Calculated properties

* Ba2RbPCl2 (P-3m1): HSE calculated smallest direct gap 2.11 eV, calculated E_g (with SOC) 2.10 eV
* B2 zirconium cobalt (Pm-3m), no spin: r²SCAN density 7.89 g/cm3, atomization energy per atom 5.33 eV per atom, Fermi-level density of states 1.161 per eV per atom; vs experimental value: ZrCo (Pm-3m): density = 7.7 g/cm³
* In4Se5 (Cmcm): HSE calculated smallest direct gap 1.86 eV
* BiNi4CoSb4 (010) (Cmcm), slab: large: r²SCAN ΔE_H* (r2SCAN) -0.28 eV, ΔE_S* (r2SCAN) -0.75 eV, r2SCAN-calculated ΔΔE_ads(H − S) 0.47 eV
* GaBiS3 (Pm): r2SCAN+rVV10 formation energy from the elements -0.62 eV per atom
* Sc16Ge11I (P-4): r²SCAN maximum local magnetic moment 0.21 μ_B, μ_0M_s 0.06 T, absolute value of the spin polarization at E_F 82 %, energy by which FM order is favored over the best competing order 6 meV per magnetic atom
* Li2SiTeSe2 (Cmc21): HSE calculated energy band gap 2.84 eV
* TaMnCo2 (Fm-3m): r²SCAN density 11.17 g/cm3, formation energy with respect to competing phases -88 meV atom⁻¹, atomization energy per atom 5.42 eV per atom, Fermi-level density of states 0.49 per eV per atom
* HfNi2Cd3 (Fd-3m): r²SCAN shear modulus of elasticity 34 GPa, Young modulus 91 GPa
* Be4CuPd (F-43m): r2SCAN+rVV10 volume 9.3 Å³/atom
* Hf5Ge3Si (P63/mcm): r²SCAN volume 18.1 Å³/atom
* Na26Mg26RhBi25 (P4), no spin: r2SCAN+rVV10 formation energy from the elements -0.48 eV per atom
* AlCoFeTi (100) (F-43m), no spin: r²SCAN (remark: may be polar) surface formation energy 3.42 J/m^2
* La4Ga2AsN5 (C2/c): r2SCAN+rVV10 formation energy from the elements -1.21 eV per atom
* PbF3 (P21/m): HSE06+D3 magnetic moment 0.00 μB per atom
* Al4La3BaO12 (Im-3m): r²SCAN density 6.37 g/cm3, formation energy with respect to competing phases 55 meV atom⁻¹, atomization energy per atom 6.51 eV per atom, Fermi-level density of states 0.43 per eV per atom
* Mo3Tl2O12 (R-3): r2SCAN+U volume 19.8 Å³/atom
* PbBiCrO4 (P42/m): r²SCAN magnetic moment 0.00 μB per atom
* SnPd3K2Se6 (R-3m): r²SCAN calculated smallest direct gap 1.06 eV
* CrSc6O12 (R-3): r²SCAN density 4.10 g/cm3, formation energy with respect to competing phases 89 meV atom⁻¹, atomization energy per atom 6.58 eV per atom
* Co3GeSi5 (P3m1): r²SCAN mean energy for a set of vacant lattice sites 1.42 eV
* Cd4OHS3Cl (P21/m): r2SCAN+rVV10 density 4.63 g/cm3, formation energy with respect to competing phases 47 meV atom⁻¹, atomization energy per atom 3.06 eV per atom
* Cu6GeMoS8 (F-43m): r²SCAN shear modulus of elasticity 26 GPa, Young modulus 71 GPa
* MgNi4O8 (R-3m): r2SCAN+U+rVV10 magnetic moment 0.00 μB per atom
* Cu3VO4 (I-42m): r2SCAN+U+rVV10 formation energy from the elements -1.26 eV per atom
* Zr3Y4O12 (P-1): HSE calculated smallest direct gap 5.96 eV
* Mn2SiP4O14 (100) (C2/c): r2SCAN+U surface formation energy 0.79 J/m^2
* Bi2Mg5Te2 (P-3m1): r2SCAN+rVV10 formation energy from the elements -0.59 eV per atom
* PtBa35O36 (Amm2): r²SCAN density 6.30 g/cm3, formation energy with respect to competing phases 36 meV atom⁻¹, atomization energy per atom 5.17 eV per atom
* Re4Mo2V3N8 (P-6m2): r²SCAN shear modulus of elasticity 247 GPa, Young modulus 610 GPa
* VSc4C4 (C2/m): r²SCAN (remark: the magnetic order is undecided) magnetic moment 0.11 μB per atom
* YCuTe2 (P-3m1): r2SCAN+rVV10 magnetic moment 0.00 μB per atom